Simulation summary

1. VCu2 in Immm, No. 71: r2SCAN average volume per atom 12.0 A^3/atom
2. Cs2RbLaF6 in Fm-3m: HSE06 (remark: doubtful) directional harmonic mean hole mass ⟨1/mh*⟩⁻¹ 1.916 m_e
3. Mg4STe3 in R3m: PBEsol volumetric mass density 3.494 g cm⁻³, ⟨dNN⟩ 2.652 Å, lattice constant a 4.403 Å, unit-cell edge length c 43.48 Å, ⟨d⟩ from the Mg site to its 4 NNs 2.709 Å
4. C3H20N4O10 in Fmm2, No. 42, under 4 GPa: HSE06+D3(BJ) (remark: doubtful) directional harmonic mean hole mass ⟨1/mh*⟩⁻¹ 4.901 m_e